DFT results

crystal	system	functional	remark	result
otherwise clean Ge(001)-2×1 with its in-plane lattice constant strained by −1.5%	reaction BH2* → BH* + H* (decomposition of an adsorbed fragment; the group's H moves to a surface Ge atom that is three or more bonds from its site, and its B atom bonds to a surface Ge atom that is two bonds from its site) at the two atoms of one dimer (Ge-BH2 and Ge-H), 2.48 nm² slab cell	transition-state theory on RPBE//r²SCAN+rVV10	r2SCAN+rVV10 missed its lab check on barriers; a state with two lone dangling bonds may have a lower, spin-polarized form; the surface rearranged as it relaxed	log10(k/s⁻¹) at 400 °C 0.3
β-Si₃N₄(0001) with 6.0 × 10^14 cm⁻² NH₂ and 6.0 × 10^14 cm⁻² NH	etch step (*N)2(*NH)SiF + HF(g) + NH3(g) → (*N)(*NH)SiF2 + *NH + NH3(g) (HF breaking the Si-N back bond (to *N), with NH3 as the proton's relay), lateral cell area of 1.50 nm²	transition-state theory on rev-vdW-DF2//r²SCAN+rVV10	r2SCAN+rVV10 missed its lab check on barriers; a higher saddle may lie on the way; the saddle covers only a later part of the step	log10 of the rate constant (s⁻¹) from the adsorbed state at 25 °C -9.7; log10 of the rate constant (s⁻¹) from the adsorbed state at 250 °C -0.1; log10 of the rate constant (s⁻¹) from the adsorbed state at 600 °C 5.0
(101)-oriented alpha-cristobalite SiO₂ with a silanol number of 4.9 OH/nm2 (all single silanols)	reaction O-Ge(OEt)3* + NH3 → O-Ge(NH2)(OEt)2* + EtOH (co-reactant's ligand exchange; following O-H* + Ge(OEt)4 → O-Ge(OEt)3* + EtOH; the grafted Ge is bonded to one O of the surface), periodic cell with a 1.63 nm² cross section	transition-state theory on HSE06-D3(BJ)//r²SCAN+rVV10 with a ωB97M-V cluster correction	r2SCAN+rVV10 missed its lab check on barriers; a higher saddle may lie on the way; the products lie above the transition state	log10 of the rate constant (s⁻¹) for reaction from the adsorbed state at 300 °C 3.5; log10 of the rate constant (s⁻¹) for reaction from the adsorbed state at 400 °C 4.6
Si(111), with one OH on each top Si atom	reaction O-H* + InMe3 → O-InMe2* + CH4 (first ligand exchange), periodic cell with a 1.15 nm² cross section	transition-state theory on r²SCAN+rVV10	this method missed its lab check on barriers	log10 of the rate constant (s⁻¹) for reaction from the adsorbed state at 300 °C 7.9; log10 of the rate constant (s⁻¹) for reaction from the adsorbed state at 400 °C 8.6
clean Si(001)-2×1, with one As atom just under the site	reaction SiH2Cl2(g) → SiHCl2* + H* (dissociative adsorption) at the two atoms of one dimer (bare Si and bare Si), 2.36 nm² cell	transition-state theory on r²SCAN+rVV10	this method missed its lab check on barriers	log10 of the rate constant in s⁻¹ from the adsorbed state at 800 °C 10.2; log10 of the rate constant in s⁻¹ from the adsorbed state at 1000 °C 10.5
otherwise bare Si₀.₅Ge₀.₅(001)-2×1 surface, biaxially strained by −2.0% to match the in-plane lattice of Si	reaction BCl* → B* + Cl* (decomposition of an adsorbed fragment; the group's Cl moves to a surface Si atom that is two bonds from its site) bridging the two atoms of one dimer (Si and Si), 2.36 nm² slab cell	transition-state theory on r²SCAN+rVV10	this method missed its lab check on barriers; may be too high, as neighbouring dimers tilt alike at a saddle; one random arrangement of the alloy	log10(k/s⁻¹) at 400 °C 4.5; log10(k/s⁻¹) at 600 °C 6.3; log10(k/s⁻¹) at 800 °C 7.5; log10(k/s⁻¹) at 1000 °C 8.3